{"compound": "AlAsGa3N3", "space_group": "No. 6", "method": "r2SCAN+SOC", "atomic volume [Å³ per atom]": 13.7}